Computed values

PBEsol+DMFT predicts that the Bi_V defect in CV2 (No. 164) (16.7% Bi-doped) has a largest persistent d-electron local moment in the paramagnet of 0.143 μ_B and a largest instantaneous d-shell moment m_inst of 1.792 μ_B.
PBEsol+DMFT gives HfNbTi2O8 (Pmm2) a largest persistent d-electron local moment in the paramagnet of 0.135 μ_B and a largest instantaneous d-shell moment m_inst of 1.389 μ_B.
PBEsol+DMFT predicts that the (001) surface of Mo2VO6 (P42/mnm) (4.2 Å film) has a largest persistent d-electron local moment in the paramagnet of 2.889 μ_B and a largest instantaneous d-shell moment m_inst of 2.984 μ_B.
PBEsol+DMFT predicts that a (001) surface slab of Co3PtNi2 (film thickness ~10 Å) has a largest persistent d-electron local moment in the paramagnet of 1.750 μ_B and a largest instantaneous d-shell moment m_inst of 1.923 μ_B.